Computed values

surface reaction Ni(CH3NC(CH3)NCH2)(ads) → Ni(ads) + CH3NC(CH3)NCH2(ads) on Ni2Al3(10-11) (Al termination)
functional: r²SCAN+rVV10//rev-vdW-DF2
remark: this method puts whole depositions too far uphill
ΔE_rxn (species adsorbed separately): -0.12 eV

amorphous Ga-Zn oxide (Ga:Zn = 1:1), Ga atom (bonded to 4 O; 3.27 Å from the defect) at interstitial H (charge -1; as H on metal; nearest metals Zn at 1.7 Å, Zn at 1.7 Å, Zn at 3.2 Å, Ga at 3.3 Å and Ga at 3.3 Å)
functional: r2SCAN
remark: not checked against measurements; a learned potential made the glass; usually not the lowest form at this charge; without the cell's charged background, about 0.2 eV higher per unit of positive charge; with the core hole its sign may differ
Ga 1s binding energy shift in the initial-state approximation, relative to the Ga mean in the pristine film: 0.26 eV
Ga 1s binding energy shift in the initial-state approximation, relative to the same atom without the defect: 0.01 eV

amorphous 10:1:1 indium-gallium-zinc oxide, O atom (of a hydroxyl; neighbours Zn at 2.09 Å (which has 5 O), In at 2.20 Å (6 O), In at 2.29 Å (5 O); H at 0.969 Å; 0.97 Å from the defect) at interstitial H (charge -1; as a hydroxyl; nearest metals Zn at 2.5 Å, In at 2.6 Å, In at 2.8 Å, In at 2.9 Å and In at 3.3 Å)
functional: HSE06 on r²SCAN geometries
remark: such values missed their lab check; a learned potential made the glass; it may ionize in a larger cell; metals trap two of the electrons, and in HSE06 such forms are almost never as stable as charge +1
¹⁷O QCC (C_Q): -6.50 MHz
asymmetry η_Q of the quadrupole coupling tensor: 0.38

Si(001)-2×1 topped by a layer of Ge and otherwise clean, reaction SbH* → Sb* + H* (decomposition of an adsorbed fragment; the group's H moves to a surface Ge atom that is bonded to its site) bridging neighbouring atoms of two dimers in one row (Ge and Ge), cell area 2.36 nm²
functional: r²SCAN+rVV10
remark: not checked against measurements; a state with two lone dangling bonds may have a lower, spin-polarized form
total-energy change on reaction: -0.23 eV

the aqueous equilibrium [Mn(CH2N5)(H2O)5]⁺ ⇌ [Mn(CH2N5)(OH)(H2O)4] + H⁺, ligand, in any protonation state: 5-aminotetrazolate
functional: r²SCAN-D4/SMD//B3LYP-D4 with no outer waters and a literature proton hydration energy
remark: the same calculation in ωB97M-V/SMD missed its lab check; the method's mean absolute error on like measurements is 4.0 log units
ionisation constant pKa at 25 °C: 12.9

a 6-atom Au cluster on TiN(111), with a full layer of F in the places of the next N, lowest flat-lying form
functional: r²SCAN+rVV10
remark: an idealized termination
minimum Au–Au distance within the cluster: 2.60 Å
minimum distance to surface F atoms: 3.13 Å
net Bader charge of the cluster: 0.10 e
Hirshfeld-partitioned net spin moment on the supported cluster: 0.0 Bohr magnetons
energy to detach the cluster from the support with its shape held frozen (positive if bound): 1.04 eV

monoclinic HfO2, indium-on-hafnium substitution adjacent to hydrogen at an interstitial site (In(Hf)–H(i)), spin state with total moment 1 μB for defect charge -1 and 0 μB for defect charge -2, metastable form of the defect at charge -2
functional: r2SCAN
remark: one charge is never the lowest (negative U); the pair isn't bound at some charges; one charge would lose its carrier to a band; from an extrapolated curve; such barriers missed their lab check, and real ones can be far lower
Marcus barrier height for electron trapping at the defect with charge -1: 0.32 eV

Ir(C2H4)2(O2C5H7) adsorbed on O-precovered Ir(111) at 7.4 O nm⁻², 1.61 nm² cell, acac: acetylacetonate
functional: optB88-vdW//rev-vdW-DF2
remark: the same calculation in rev-vdW-DF2 missed its lab check on clean surfaces; it may split as it lands
ΔE_ads relative to the clean surface (positive = weaker adsorption): 0.81 eV

bare amorphous Al2O3, F atom (in F5W; bonded to W, and to Al of the surface; F-W 2.00 Å, F-surface Al 1.99 Å) of reacted WF6 (split into F5W (on Al and O) and F (on Al)), coverage 0.90 per nm²
functional: r²SCAN+rVV10
remark: one small patch, and a learned potential made the glass; other products may be lower
z − z(top heavy atom of the adsorbate-free surface): 1.0 Å

amorphous 1:4:1 indium-gallium-zinc oxide, O atom (bonded to 1 In, 2 Ga and 1 Zn; to 1 In, 1 Ga and 1 Zn without the defect; 2.48 Å from the defect) at an O vacancy holding one H (charge -1; as H on metal; the missing O was bonded to 1 In, 1 Ga and 1 Zn; nearest metals Ga at 1.5 Å, In at 1.8 Å, Zn at 2.3 Å, In at 3.4 Å and Ga at 3.6 Å)
functional: r2SCAN
remark: not checked against measurements; a learned potential made the glass; metals trap two of the electrons, and in HSE06 such forms are almost never as stable as charge +1; without the cell's charged background, about 0.2 eV higher per unit of positive charge; with the core hole its sign may differ
O 1s binding energy shift in the initial-state approximation, relative to the O mean in the pristine film: -0.35 eV
O 1s binding energy shift in the initial-state approximation, relative to the same atom without the defect: -0.05 eV

a-InGaO (In:Ga = 3:1), O atom (bonded to 2 In and 1 Ga; to 3 In and 1 Ga without the defect; 2.76 Å from the defect) at an O vacancy (charge +2; the missing O was bonded to 2 In and 1 Ga; nearest metals Ga at 2.0 Å, In at 2.5 Å, In at 3.0 Å, In at 3.2 Å and Ga at 3.4 Å)
functional: LAK on r²SCAN geometries
remark: such values missed their lab check; a learned potential made the glass; includes a lasting rearrangement of the glass; the sign means little, as η is near 1
¹⁷O QCC (C_Q): 4.75 MHz

interstitial H near the interface of amorphous HfO2 on monolayer WS2, 0.4 Å into the monolayer WS2 from interface 2, bonded to 1 O at charge +1, bonded to 1 Hf at charge -1
functional: HSE06+D3(BJ)
remark: one site in one model; one charge is only metastable; this method missed its lab check; includes rebonding
1D configuration coordinate offset ΔQ, charge states +1/0: 8.8 amu^½ Å